Calculated properties

Formula; Symmetry; Method; Result
YGe2; Cmcm; r2SCAN; formation energy from the elements -0.66 eV per atom
Pd3Na4; P6/mmm; r2SCAN; net magnetization 0.00 Bohr magnetons per atom
LiAu2Bi; Cmcm; r2SCAN; electron-phonon resistivity at 300 K 21.5 μΩ-cm
RbKTe; P4/nmm; r2SCAN+rVV10; formation energy from the elements -1.19 eV per atom
GaTlCl4; I41/a; r2SCAN; volume per atom 29.8 Å3/atom
Ga3RbTe5; Cm; the learned potential PET-MAD, at its own relaxed structure and not DFT's; "volume after relaxation with a machine learning potential 34.78 Å3/atom; MLFF-predicted E_form after MLFF relaxation -0.602 eV per atom; formation energy with respect to competing phases, with relaxations and energies from the same ML interatomic potential 28 meV atom⁻¹"
AlSrSi; P-6m2; linear response in r2SCAN; electron-phonon coupling constant 0.75
CsLiO; P21/c; r2SCAN+rVV10; volume per atom 19.0 Å3/atom